Relaxed structures from a DFT study of an adlayer of Al(CH3) on Al-terminated Ni2Al3(10-11)

They can include metastable forms and reference structures, such as a clean host or a free molecule. Learned potentials proposed many of the starting structures, and made any amorphous part.

A slab (Al74C14H42Ni30), relaxed in rev-vdW-DF2 with the first 50 atoms held:
160
Lattice="11.7163 0 0 -5.5533 10.3166 0 0 0 27.5" pbc="T T F"
Al 5.361 1.13 6
Al 1.908 3.193 6
Al -1.546 5.256 6
Al 6.716 7.32 6
Al 3.262 9.383 6
Al 2.685 0.572 6.107
Al 8.154 1.882 6.054
Al -0.769 2.635 6.107
Al 4.7 3.946 6.054
Al 7.493 4.698 6.107
Al 1.246 6.009 6.054
Al 4.039 6.762 6.107
Al -2.208 8.072 6.054
Al 0.585 8.825 6.107
Al 6.055 10.136 6.054
Ni 9.837 0.777 7.418
Ni 6.383 2.841 7.418
Ni 2.929 4.904 7.418
Ni -0.524 6.967 7.418
Ni -3.978 9.031 7.418
Ni 7.162 0.221 7.528
Ni 3.708 2.284 7.528
Ni 0.254 4.348 7.528
Ni -3.2 6.411 7.528
Ni 5.063 8.474 7.528
Al 2.598 0.427 8.839
Al -0.856 2.49 8.839
Al 7.407 4.553 8.839
Al 3.953 6.617 8.839
Al 0.499 8.68 8.839
Al 5.391 1.179 8.892
Al 8.184 1.932 8.946
Al 1.937 3.243 8.892
Al 4.73 3.995 8.946
Al -1.517 5.306 8.892
Al 1.276 6.059 8.946
Al 6.746 7.369 8.892
Al -2.178 8.122 8.946
Al 3.292 9.433 8.892
Al 6.085 10.185 8.946
Ni 7.074 0.074 10.257
Ni 3.62 2.138 10.257
Ni 0.166 4.201 10.257
Ni -3.287 6.264 10.257
Ni 4.975 8.328 10.257
Ni 0.945 1.582 10.366
Ni 9.207 3.645 10.366
Ni 5.753 5.708 10.366
Ni 2.299 7.771 10.366
Ni -1.155 9.835 10.366
Al 8.091 1.791 11.649
Al 5.998 10.047 11.647
Al 2.607 0.439 11.695
Al -0.847 2.534 11.716
Al 4.642 3.84 11.68
Al 7.429 4.573 11.707
Al -1.49 5.354 11.728
Al 1.191 5.915 11.668
Al 3.965 6.627 11.71
Al 6.784 7.438 11.722
Al -2.269 7.971 11.665
Al 0.529 8.718 11.695
Al 3.323 9.493 11.729
Al 5.416 1.224 11.751
Al 1.975 3.294 11.779
Ni 0.828 1.452 13.091
Ni 9.1 3.474 13.142
Ni 5.688 5.556 13.111
Ni -0.49 7.061 13.133
Ni 2.223 7.629 13.128
Ni -1.226 9.649 13.134
Ni 9.843 0.861 13.19
Ni 6.435 2.895 13.172
Ni -3.914 9.08 13.251
Ni 2.967 4.997 13.354
Al 2.664 0.581 14.436
Al -1.591 5.278 14.418
Al 6.824 7.213 14.408
Al 5.381 1.111 14.47
Al 1.798 3.196 14.516
Al 4.118 6.807 14.529
Al 3.25 9.378 14.467
Al 5.932 10.062 14.468
Al 8.063 1.779 14.616
Al -0.87 2.552 14.625
Al 4.729 3.886 14.602
Al 7.449 4.503 14.642
Al 1.084 5.999 14.553
Al 0.557 8.743 14.567
Al -2.052 8.047 14.743
Al -4.065 9.07 16.061
Al 3.613 2.165 16.259
Al 2.916 5.139 16.288
Al -3.125 6.275 16.33
Al 9.895 0.598 16.444
Al 0.029 4.437 16.399
Al 5.762 5.761 16.513
Al 1.562 10.211 16.457
Al 0.893 1.514 16.606
Al 6.242 2.836 16.604
Al 8.999 3.319 16.686
Al 0.923 7.362 16.905
Al 3.529 7.962 16.877
H 4.678 0.149 17.246
H 2.912 0.183 17.503
C 3.842 0.746 17.632
H 6.31 8.476 17.674
Al -2.296 8.44 17.899
C -4.448 8.831 18.092
C 2.977 4.823 18.249
H -2.559 5.287 18.193
C -2.506 6.377 18.329
C 10.072 0.538 18.433
C -0.102 4.146 18.355
C 1.364 10.208 18.448
C 5.674 2.824 18.549
H -0.407 3.12 18.533
H 2.759 3.783 18.5
C 6.2 5.8 18.47
H -4.62 9.815 18.518
C 1.297 1.614 18.631
H 4.642 3.167 18.646
H 3.981 5.033 18.601
H 7.119 5.237 18.612
H -1.451 6.506 18.604
H 3.979 0.995 18.683
C 8.703 3.22 18.706
H 0.319 10.093 18.74
H 5.29 10.151 18.74
H 10.337 1.522 18.813
H -0.838 4.785 18.834
H 2.287 5.473 18.79
C 4.045 7.911 18.829
H 9.142 0.247 18.918
H 7.299 0.807 18.9
H 8.188 2.277 18.904
H 1.803 2.55 18.868
H 0.851 4.294 18.856
H 6.35 6.801 18.857
C 0.693 7.222 18.911
H -4.268 8.149 18.93
H 1.913 9.371 18.878
H 1.959 0.832 18.999
H 5.723 1.821 18.968
H 8.075 4.004 19.134
H 5.46 5.328 19.118
H 5.053 8.213 19.117
H 6.297 3.465 19.17
H -3.134 6.553 19.209
H 3.883 6.895 19.199
H 0.4 1.58 19.253
H 9.623 3.215 19.292
H 0.314 6.265 19.275
H 1.693 7.347 19.345
H 0.077 8.017 19.334
H 3.369 8.571 19.384
C -1.961 8.965 19.812
H -1.048 9.532 20.034
H -2.805 9.595 20.138
H -1.953 8.07 20.454

A slab (Al74C14H42Ni30), relaxed in rev-vdW-DF2 with the first 50 atoms held:
160
Lattice="11.7163 0 0 -5.5533 10.3166 0 0 0 27.5" pbc="T T F"
Al 5.361 1.13 6
Al 1.908 3.193 6
Al -1.546 5.256 6
Al 6.716 7.32 6
Al 3.262 9.383 6
Al 2.685 0.572 6.107
Al 8.154 1.882 6.054
Al -0.769 2.635 6.107
Al 4.7 3.946 6.054
Al 7.493 4.698 6.107
Al 1.246 6.009 6.054
Al 4.039 6.762 6.107
Al -2.208 8.072 6.054
Al 0.585 8.825 6.107
Al 6.055 10.136 6.054
Ni 9.837 0.777 7.418
Ni 6.383 2.841 7.418
Ni 2.929 4.904 7.418
Ni -0.524 6.967 7.418
Ni -3.978 9.031 7.418
Ni 7.162 0.221 7.528
Ni 3.708 2.284 7.528
Ni 0.254 4.348 7.528
Ni -3.2 6.411 7.528
Ni 5.063 8.474 7.528
Al 2.598 0.427 8.839
Al -0.856 2.49 8.839
Al 7.407 4.553 8.839
Al 3.953 6.617 8.839
Al 0.499 8.68 8.839
Al 5.391 1.179 8.892
Al 8.184 1.932 8.946
Al 1.937 3.243 8.892
Al 4.73 3.995 8.946
Al -1.517 5.306 8.892
Al 1.276 6.059 8.946
Al 6.746 7.369 8.892
Al -2.178 8.122 8.946
Al 3.292 9.433 8.892
Al 6.085 10.185 8.946
Ni 7.074 0.074 10.257
Ni 3.62 2.138 10.257
Ni 0.166 4.201 10.257
Ni -3.287 6.264 10.257
Ni 4.975 8.328 10.257
Ni 0.945 1.582 10.366
Ni 9.207 3.645 10.366
Ni 5.753 5.708 10.366
Ni 2.299 7.771 10.366
Ni -1.155 9.835 10.366
Al 4.671 3.859 11.645
Al 2.618 0.466 11.715
Al 8.124 1.772 11.661
Al -0.817 2.527 11.738
Al 7.437 4.583 11.72
Al 1.179 5.913 11.664
Al 3.942 6.611 11.684
Al 6.773 7.439 11.707
Al -2.269 7.973 11.668
Al 0.501 8.731 11.707
Al 5.989 10.046 11.668
Al 5.426 1.227 11.751
Al 1.983 3.3 11.753
Al -1.492 5.344 11.775
Al 3.324 9.475 11.76
Ni 0.855 1.394 13.138
Ni 6.478 2.884 13.144
Ni 2.149 7.659 13.093
Ni -1.267 9.684 13.114
Ni 9.887 0.842 13.221
Ni 9.151 3.467 13.151
Ni 5.683 5.592 13.165
Ni -0.503 7.058 13.188
Ni -3.924 9.122 13.198
Ni 2.992 4.974 13.26
Al 4.711 3.733 14.421
Al 4.009 6.916 14.408
Al 6.83 7.325 14.379
Al 5.371 1.102 14.494
Al 1.888 3.138 14.452
Al -1.558 5.244 14.534
Al 1.153 5.945 14.538
Al 3.165 9.414 14.505
Al 2.648 0.485 14.64
Al 7.528 4.616 14.581
Al -2.285 7.994 14.62
Al 0.456 8.756 14.621
Al 5.976 9.937 14.598
Al 8.077 1.845 14.652
Al -0.758 2.478 14.655
Al 3.074 4.968 16.052
Al 5.655 5.78 16.111
Al 6.95 0.145 16.428
Al 9.847 0.632 16.442
Al 3.641 2.206 16.445
Al 0.361 4.168 16.447
Al -0.656 6.986 16.486
Al 2.27 7.618 16.534
Al 6.379 3.205 16.615
Al 9.258 3.494 16.558
Al 0.943 0.489 16.909
Al 6.919 8.062 16.941
Al -2.364 9.283 16.988
C -1.309 6.553 18.326
C 4.16 10.264 18.308
C 6.569 0.286 18.372
C 3.696 2.554 18.417
C 0.757 4.282 18.398
H -1.384 5.471 18.425
H 4.811 9.385 18.397
H 5.526 0.583 18.49
C 9.321 3.19 18.54
C 6.388 3.923 18.503
H -2.318 6.963 18.478
C 2.513 7.348 18.509
H 3.147 9.942 18.537
H 1.588 3.615 18.636
H 3.709 3.639 18.584
H 7.247 4.599 18.598
H 1.074 5.305 18.625
H 5.483 4.506 18.717
H 2.881 6.326 18.69
H 8.527 2.489 18.82
H -1.44 2.725 18.803
C 6.44 7.46 18.82
C 0.821 0.858 18.876
H 7.2 1.041 18.858
H 4.573 2.135 18.918
H 2.803 2.163 18.905
H 5.407 7.101 18.937
C -1.921 9.464 18.935
H 1.153 9.652 18.905
H 3.234 8.04 18.957
H 10.008 0.683 19.061
H 0.334 1.808 19.125
H -0.074 4.043 19.069
H 9.196 4.094 19.15
H 7.139 6.646 19.073
H -0.667 6.921 19.138
H 1.562 7.456 19.054
H -0.976 8.985 19.207
H 0.235 0.052 19.33
H 3.665 0.183 19.287
H 6.475 3.154 19.284
H 1.798 0.833 19.364
H 6.622 8.324 19.481
H -2.73 8.952 19.482
H 4.841 4.867 20.978
H 8.125 5.202 21.145
H 3.79 6.304 21.082
H -2.865 6.826 21.248
C 4.674 5.813 21.519
H 5.145 9.332 21.538
Al 6.264 6.98 21.56
C 8.063 6.174 21.661
H -4.822 9.509 21.819
C 6.017 8.879 22.039
H 4.395 5.537 22.551
H 8.338 5.987 22.714
H 5.83 8.97 23.124

A slab (Al74C14H42Ni30), relaxed in rev-vdW-DF2 with the first 50 atoms held:
160
Lattice="11.7163 0 0 -5.5533 10.3166 0 0 0 27.5" pbc="T T F"
Al 5.361 1.13 6
Al 1.908 3.193 6
Al -1.546 5.256 6
Al 6.716 7.32 6
Al 3.262 9.383 6
Al 2.685 0.572 6.108
Al 8.154 1.882 6.054
Al -0.769 2.635 6.108
Al 4.7 3.946 6.054
Al 7.493 4.698 6.108
Al 1.246 6.009 6.054
Al 4.039 6.762 6.108
Al -2.208 8.072 6.054
Al 0.585 8.825 6.108
Al 6.055 10.136 6.054
Ni 9.837 0.777 7.418
Ni 6.383 2.841 7.418
Ni 2.929 4.904 7.418
Ni -0.524 6.967 7.418
Ni -3.978 9.031 7.418
Ni 7.162 0.221 7.528
Ni 3.708 2.284 7.528
Ni 0.254 4.348 7.528
Ni -3.2 6.411 7.528
Ni 5.063 8.474 7.528
Al 2.598 0.427 8.839
Al -0.856 2.49 8.839
Al 7.407 4.553 8.839
Al 3.953 6.617 8.839
Al 0.499 8.68 8.839
Al 5.391 1.179 8.892
Al 8.184 1.932 8.946
Al 1.937 3.243 8.892
Al 4.73 3.995 8.946
Al -1.517 5.306 8.892
Al 1.276 6.059 8.946
Al 6.746 7.369 8.892
Al -2.178 8.122 8.946
Al 3.292 9.433 8.892
Al 6.085 10.185 8.946
Ni 7.074 0.074 10.257
Ni 3.62 2.138 10.257
Ni 0.166 4.201 10.257
Ni -3.287 6.264 10.257
Ni 4.975 8.328 10.257
Ni 0.945 1.582 10.366
Ni 9.207 3.645 10.366
Ni 5.753 5.708 10.366
Ni 2.299 7.771 10.366
Ni -1.155 9.835 10.366
Al 4.665 3.843 11.627
Al 1.197 5.935 11.632
Al 2.614 0.458 11.712
Al 8.101 1.76 11.654
Al -0.845 2.511 11.715
Al 1.975 3.289 11.701
Al 7.425 4.575 11.679
Al -1.485 5.366 11.732
Al 3.968 6.661 11.704
Al 6.787 7.433 11.748
Al -2.263 7.985 11.683
Al 5.985 10.037 11.661
Al 5.418 1.226 11.77
Al 0.52 8.713 11.75
Al 3.316 9.461 11.786
Ni 0.843 1.418 13.099
Ni 9.079 3.468 13.085
Ni 3.018 4.951 13.136
Ni 5.689 5.575 13.094
Ni -1.251 9.7 13.142
Ni 9.869 0.824 13.234
Ni 6.439 2.923 13.19
Ni 2.196 7.587 13.23
Ni -3.944 9.113 13.211
Ni -0.496 7.041 13.305
Al 1.893 3.153 14.389
Al -1.63 5.188 14.375
Al 1.204 5.697 14.398
Al 5.327 1.158 14.518
Al 4.672 3.894 14.489
Al 7.45 4.685 14.544
Al 6.764 7.32 14.538
Al 3.236 9.362 14.548
Al 2.646 0.549 14.578
Al 8.087 1.821 14.587
Al -0.775 2.578 14.567
Al 4.074 6.62 14.56
Al -2.288 8.091 14.649
Al 0.474 8.822 14.649
Al 6.024 10.053 14.596
Al -0.408 6.684 16.066
Al 2.254 7.373 16.336
Al 9.827 0.815 16.365
Al 3.535 2.529 16.355
Al 6.379 3.025 16.44
Al 9.201 3.682 16.375
Al 6.993 0.135 16.468
Al 5.044 8.191 16.461
Al -3.905 9.134 16.515
Al 0.822 1.622 16.588
Al 1.575 4.561 16.791
Al 6.858 5.882 16.918
Al 4.218 5.126 17.164
Al -1.14 8.851 17.349
H -1.551 5.658 17.614
H 4.708 0.925 17.786
H 2.964 0.641 17.9
C 3.738 1.405 17.938
C -1.317 6.703 17.859
H -2.325 7.123 17.961
C 9.981 0.483 18.323
H -1.18 3.031 18.34
C 9.593 3.57 18.314
C 2.128 7.644 18.294
C 6.263 3.09 18.433
C 5.063 7.809 18.43
C 7 0.335 18.457
C -3.946 9.084 18.534
H 10.988 0.141 18.553
C 0.958 1.847 18.596
H 1.098 7.858 18.588
H 2.771 8.457 18.614
H 3.725 10.017 18.596
H 7.733 1.105 18.686
H 6.018 4.098 18.734
C 0.888 4.776 18.66
H 4.402 6.99 18.698
H 6.059 7.516 18.74
H 5.491 2.449 18.844
H 1.802 2.485 18.85
H 8.853 2.95 18.822
H -0.812 6.687 18.825
H 2.455 6.754 18.822
H 6.05 0.659 18.868
H 3.713 1.854 18.938
H 7.198 2.834 18.925
H -0.092 4.358 18.86
H -2.016 4.489 18.89
H 0.866 5.827 18.936
C 7.502 5.783 18.852
H -3.777 8.085 18.934
H -4.938 9.384 18.873
H 9.773 1.346 18.954
H -3.225 9.745 19.014
H 1.729 9.754 18.996
H 1.127 0.888 19.081
H 0.071 2.277 19.061
H 7.845 4.777 19.069
H 4.783 8.654 19.058
C 4.004 4.875 19.203
H -3.426 6.45 19.204
H 1.595 4.282 19.33
H 3.787 3.818 19.409
C -0.995 9.068 19.374
H 6.631 5.957 19.497
H 3.186 5.457 19.639
H -1.179 10.083 19.743
H 4.905 5.141 19.77
H -1.742 8.404 19.83
H -0.013 8.754 19.751

A slab (Al75C15H45Ni30), relaxed in rev-vdW-DF2 with the first 50 atoms held:
165
Lattice="11.7163 0 0 -5.5533 10.3166 0 0 0 27.5" pbc="T T F"
Al 5.361 1.13 6
Al 1.908 3.193 6
Al -1.546 5.256 6
Al 6.716 7.32 6
Al 3.262 9.383 6
Al 2.685 0.572 6.107
Al 8.154 1.882 6.054
Al -0.769 2.635 6.107
Al 4.7 3.946 6.054
Al 7.493 4.698 6.107
Al 1.246 6.009 6.054
Al 4.039 6.762 6.107
Al -2.208 8.072 6.054
Al 0.585 8.825 6.107
Al 6.055 10.136 6.054
Ni 9.837 0.777 7.418
Ni 6.383 2.841 7.418
Ni 2.929 4.904 7.418
Ni -0.524 6.967 7.418
Ni -3.978 9.031 7.418
Ni 7.162 0.221 7.528
Ni 3.708 2.284 7.528
Ni 0.254 4.348 7.528
Ni -3.2 6.411 7.528
Ni 5.063 8.474 7.528
Al 2.598 0.427 8.839
Al -0.856 2.49 8.839
Al 7.407 4.553 8.839
Al 3.953 6.617 8.839
Al 0.499 8.68 8.839
Al 5.391 1.179 8.892
Al 8.184 1.932 8.946
Al 1.937 3.243 8.892
Al 4.73 3.995 8.946
Al -1.517 5.306 8.892
Al 1.276 6.059 8.946
Al 6.746 7.369 8.892
Al -2.178 8.122 8.946
Al 3.292 9.433 8.892
Al 6.085 10.185 8.946
Ni 7.074 0.074 10.257
Ni 3.62 2.138 10.257
Ni 0.166 4.201 10.257
Ni -3.287 6.264 10.257
Ni 4.975 8.328 10.257
Ni 0.945 1.582 10.366
Ni 9.207 3.645 10.366
Ni 5.753 5.708 10.366
Ni 2.299 7.771 10.366
Ni -1.155 9.835 10.366
Al -2.277 7.984 11.65
Al 2.619 0.445 11.729
Al 8.105 1.782 11.675
Al -0.824 2.536 11.734
Al 4.657 3.852 11.652
Al 7.419 4.582 11.72
Al 1.18 5.913 11.66
Al 3.969 6.624 11.702
Al 6.768 7.436 11.738
Al 0.51 8.71 11.695
Al 5.997 10.053 11.674
Al 5.422 1.22 11.765
Al 1.97 3.297 11.756
Al -1.503 5.347 11.769
Al 3.327 9.485 11.773
Ni 0.864 1.453 13.116
Ni 9.144 3.5 13.133
Ni 2.207 7.656 13.054
Ni -1.217 9.647 13.119
Ni 9.879 0.874 13.195
Ni 6.465 2.881 13.21
Ni 2.923 4.985 13.249
Ni 5.636 5.53 13.185
Ni -0.48 7.021 13.168
Ni -3.949 9.132 13.274
Al 4.523 3.631 14.4
Al 6.723 7.306 14.407
Al 5.394 1.039 14.504
Al 1.826 3.178 14.509
Al 7.544 4.661 14.533
Al 3.912 6.813 14.473
Al -2.26 7.892 14.462
Al 2.718 0.606 14.559
Al 8.179 1.802 14.649
Al -1.491 5.223 14.553
Al 1.148 5.974 14.573
Al 0.59 8.667 14.585
Al 3.26 9.412 14.554
Al 5.941 10.117 14.572
Al -0.823 2.486 14.723
Al 5.595 5.554 16.072
Al -3.964 9.054 16.19
Al 6.309 2.881 16.314
Al 2.957 4.905 16.269
Al 7.118 0.004 16.448
Al 5.054 8.29 16.467
Al -1.258 9.64 16.474
Al 9.094 3.591 16.59
Al 0.289 4.165 16.551
Al -2.148 6.711 16.842
Al 0.391 1.081 17.041
Al 0.511 7.167 16.952
H 9.605 0.597 17.567
H 4.435 2.686 17.938
C 10.493 0.807 18.181
C 5.502 2.884 18.161
C 7.348 0.053 18.423
C 4.942 7.847 18.413
C -1.522 9.891 18.447
C 8.642 3.641 18.537
H 5.63 3.894 18.58
C 0.217 4.117 18.557
H 4.681 6.789 18.566
H -2.602 9.736 18.642
H 4.333 0.592 18.735
H 7.763 1.019 18.727
H 7.796 4.316 18.721
H 7.668 6.416 18.689
C -3.006 6.763 18.656
H 2.51 9.601 18.733
H 10.266 1.69 18.794
H 5.941 2.127 18.821
C 1.274 7.284 18.783
H 2.352 7.486 18.8
H 8.348 2.642 18.879
H -0.207 3.178 18.936
H 1.249 4.214 18.925
H 5.928 8.018 18.872
H 5.087 10.294 18.881
H -0.375 4.94 18.98
H 4.207 8.451 18.961
H 0.859 10.208 18.965
H -2.965 7.785 19.056
H -0.995 9.186 19.105
Al 2.005 1.377 19.214
H 9.476 3.966 19.165
H -2.393 6.1 19.296
H 1.114 6.336 19.311
H 0.777 8.069 19.369
H 3.277 5.359 19.485
Al 3.863 2.933 20.224
H -4.781 9.552 20.225
C 3.594 4.874 20.421
C 1.083 0.235 20.567
H 4.495 5.393 20.785
H 0.171 0.759 20.904
H 5.319 0.96 21.196
H 2.791 5.066 21.155
H 6.764 5.519 21.201
H 1.731 0.106 21.449
H -0.618 4.732 21.381
H 6.665 7.283 21.447
H -0.554 7.986 21.423
H -2.052 8.954 21.371
C 5.108 2.01 21.454
H 6.07 2.549 21.51
H 9.563 3.836 21.548
Al -2.599 6.416 21.71
C 7.154 6.361 21.799
C -1.567 8.089 21.846
C -1.598 4.725 21.886
H 4.681 2.009 22.472
H 6.81 6.189 22.834
H -1.432 8.351 22.91
H -1.387 4.574 22.961

A slab (Al60Ni30), relaxed in rev-vdW-DF2 with the first 50 atoms held:
90
Lattice="11.7163 0 0 -5.5533 10.3166 0 0 0 27.5" pbc="T T F"
Al 5.361 1.13 6
Al 1.908 3.193 6
Al -1.546 5.256 6
Al 6.716 7.32 6
Al 3.262 9.383 6
Al 2.685 0.572 6.108
Al 8.154 1.882 6.054
Al -0.769 2.635 6.108
Al 4.7 3.946 6.054
Al 7.493 4.698 6.108
Al 1.246 6.009 6.054
Al 4.039 6.762 6.108
Al -2.208 8.072 6.054
Al 0.585 8.825 6.108
Al 6.055 10.136 6.054
Ni 9.837 0.777 7.418
Ni 6.383 2.841 7.418
Ni 2.929 4.904 7.418
Ni -0.524 6.967 7.418
Ni -3.978 9.031 7.418
Ni 7.162 0.221 7.528
Ni 3.708 2.284 7.528
Ni 0.254 4.348 7.528
Ni -3.2 6.411 7.528
Ni 5.063 8.474 7.528
Al 2.598 0.427 8.839
Al -0.856 2.49 8.839
Al 7.407 4.553 8.839
Al 3.953 6.617 8.839
Al 0.499 8.68 8.839
Al 5.391 1.179 8.892
Al 8.184 1.932 8.946
Al 1.937 3.243 8.892
Al 4.73 3.995 8.946
Al -1.517 5.306 8.892
Al 1.276 6.059 8.946
Al 6.746 7.369 8.892
Al -2.178 8.122 8.946
Al 3.292 9.433 8.892
Al 6.085 10.185 8.946
Ni 7.074 0.074 10.257
Ni 3.62 2.138 10.257
Ni 0.166 4.201 10.257
Ni -3.287 6.264 10.257
Ni 4.975 8.328 10.257
Ni 0.945 1.582 10.366
Ni 9.207 3.645 10.366
Ni 5.753 5.708 10.366
Ni 2.299 7.771 10.366
Ni -1.155 9.835 10.366
Al 8.104 1.797 11.64
Al 4.65 3.861 11.64
Al 1.196 5.925 11.64
Al -2.258 7.987 11.64
Al 6.004 10.051 11.64
Al 2.61 0.447 11.714
Al -0.844 2.511 11.715
Al 7.419 4.574 11.714
Al 3.965 6.638 11.714
Al 0.512 8.701 11.714
Al 5.414 1.218 11.769
Al 1.96 3.282 11.77
Al -1.494 5.345 11.77
Al 6.769 7.408 11.77
Al 3.315 9.471 11.77
Ni 0.832 1.393 13.203
Ni 9.094 3.455 13.205
Ni 5.641 5.52 13.201
Ni 2.186 7.582 13.205
Ni -1.267 9.647 13.203
Ni 9.884 0.856 13.27
Ni 6.43 2.919 13.269
Ni 2.977 4.982 13.269
Ni -0.477 7.046 13.27
Ni -3.931 9.109 13.268
Al 7.981 1.594 14.415
Al 4.532 3.663 14.416
Al 1.075 5.721 14.416
Al -2.379 7.787 14.415
Al 5.885 9.85 14.415
Al 2.722 0.633 14.471
Al 5.343 1.107 14.474
Al -0.73 2.699 14.47
Al 1.894 3.167 14.475
Al 7.531 4.762 14.47
Al -1.562 5.232 14.475
Al 4.078 6.824 14.47
Al 6.701 7.295 14.475
Al 0.624 8.891 14.47
Al 3.248 9.357 14.475
